crystal & symmetry & system & method & remark & result \\
\hline
ZrInSn2 & P4/mmm & - & mBEEF & doubtful: it includes the strain energy of another functional's geometry & E$_{form}$ -0.3 eV/atom \\
Ru$_{4}$TaNb$_{3}$C$_{6}$ & P1 & - & HSE06 & - & computed E$_{g}$ 0.0 eV \\
MnS$_{2}$O$_{6}$F$_{2}$ & P$\bar{3}$ & 2D form, 3 layers & PBEsol+DMFT & - & computed E$_{g}$ 5.9 eV \\
Y$_{2}$Ni$_{3}$B$_{6}$ (010) & Cmmm & 4.3 Å film & LDA & - & E$_{vac}$ − E$_{F}$ 3.2 eV \\
MgLaAgSi$_{2}$ & I$\bar{4}$m2 & - & HSE06 & doubtful: it includes the strain energy of another functional's geometry & E$_{form}$ -0.5 eV/atom \\
LaZnAs$_{2}$ (100) & P4/nmm & 6.1 Å film & r2SCAN & - & computed E$_{g}$ 0.0 eV \\
Nb$_{2}$Ru$_{3}$Sn$_{2}$ & R3m & neutral Sn monovacancy (V$_\text{Sn}$) (13-fold site), 28-atom cell & PBEsol & - & computed energy separation between the highest filled and lowest empty states 0.000 eV \\
SrTa$_{4}$O$_{11}$ & P6$_{3}$22 & - & r2SCAN0 & - & computed widest gap in the density of states around E$_{F}$ 6.171 eV; computed energy separation between the highest filled and lowest empty states 6.171 eV \\